Ag2ZnI4 (silver tetraiodozincate) [I-4] / GFN1-xTB (tight binding) / lowest optical phonon at the zone centre (negative if imaginary) 40.28 cm⁻¹
Sc5BN6 [P2/m] / r2SCAN / lowest optical phonon at the zone centre (negative if imaginary) -643.6 cm⁻¹
InGa3PAs3 [R3m], +1% [1-100] uniaxial strain / r2SCAN / lowest optical phonon at the zone centre (negative if imaginary) 43.94 cm⁻¹
LaNi4Ga [Cmmm] / PBEsol / lowest optical phonon at the zone centre (negative if imaginary) 97.65 cm⁻¹ / electron-phonon coupling constant λ 0.152 / electrons' mean free path at 300 K 11.96 nm
Sc4O4I3Br [Cm] / SevenNet-0+D3(BJ) (machine-learned potential) / lowest optical phonon at the zone centre (negative if imaginary) 26.91 cm⁻¹
B11 TiAg [P4/nmm], +2.4% [110] uniaxial strain, lateral dimensions fixed / BEEF-vdW / lowest optical phonon at the zone centre (negative if imaginary) 80.18 cm⁻¹
zircon-type yttrium orthovanadate, [001], [100] shear strain component = +4.5% / vdW-DF-cx / lowest optical phonon at the zone centre (negative if imaginary) 70.95 cm⁻¹
C15 TiCr2, biaxially strained by -3% in the (001) plane / PBEsol / lowest optical phonon at the zone centre (negative if imaginary) 230.0 cm⁻¹
W2TaMo3 [Cmm2] / EAM (force field) / lowest optical phonon at the zone centre (negative if imaginary) 60.76 cm⁻¹
Hf3PtSe8 [P-3m1], +0.8% biaxial strain in the (0001) plane / rVV10 / lowest optical phonon at the zone centre (negative if imaginary) 15.69 cm⁻¹
In4AlGaN6 [Pm], -1% [100] uniaxial strain / PET-OMat-S (machine-learned potential) / lowest optical phonon at the zone centre (negative if imaginary) 80.62 cm⁻¹
AuAsTe4 [C2/m], pressure: 6 GPa / r2SCAN / lowest optical phonon at the zone centre (negative if imaginary) 54.66 cm⁻¹
Si5C [P3m1], biaxially strained by +1.6% in the (0001) plane / Tersoff (force field) / lowest optical phonon at the zone centre (negative if imaginary) 133.2 cm⁻¹
LuHfTaO6 [P42nm] / r2SCAN / lowest optical phonon at the zone centre (negative if imaginary) 66.90 cm⁻¹ / mean electronic relative permittivity 4.497 / long-wavelength refractive index (mean over directions) 2.120 / birefringence (extraordinary less ordinary index) 0.102
AlNi2Cu3 [P6/mmm] / PBEsol / lowest optical phonon at the zone centre (negative if imaginary) -105.9 cm⁻¹
TlCdRhCl6 [P312], +1% biaxial strain in the (10-10) plane / PBEsol / lowest optical phonon at the zone centre (negative if imaginary) 28.12 cm⁻¹
YAu3P [P4mm] / PBEsol / lowest optical phonon at the zone centre (negative if imaginary) 66.53 cm⁻¹
ScPdCuGe2 [I-4m2] / HSE03 / lowest optical phonon at the zone centre (negative if imaginary) 96.44 cm⁻¹
ZnAl2SeTe3 [P1], -1.5% [001] uniaxial strain / r2SCAN / lowest optical phonon at the zone centre (negative if imaginary) 66.05 cm⁻¹ / mean electronic relative permittivity 6.922 / long-wavelength refractive index (mean over directions) 2.631
La4O [Pm-3m], biaxially strained by -2.4% in the (110) plane / LDA / lowest optical phonon at the zone centre (negative if imaginary) 78.79 cm⁻¹
NaC (sodium carbide) [Immm] / PBEsol / lowest optical phonon at the zone centre (negative if imaginary) 158.6 cm⁻¹
GeS2 [P21/c], on the lattice of SiS2 / PET-OMAD-S+D3(BJ) (machine-learned potential) / lowest optical phonon at the zone centre (negative if imaginary) 61.54 cm⁻¹
ordered Ta0.5Nb0.5Mn [P4/mmm], constrained to the HfNbMn2 lattice / r2SCAN / lowest optical phonon at the zone centre (negative if imaginary) 107.5 cm⁻¹
AuGaTe2 [I-42d], constrained to the AgGaTe2 lattice / r2SCAN / lowest optical phonon at the zone centre (negative if imaginary) 19.00 cm⁻¹